First-principles data

Compound	Space group	Case	Method	DOS within ~0.4 eV of E_F [states/eV per atom]
CaNi3Si2 (calcium nickel silicide)	P6/mmm, hexagonal	substitutional Zr on the Ca site (ZrCa), 1 in every 6 substituted	rMS-RPBEl	0.561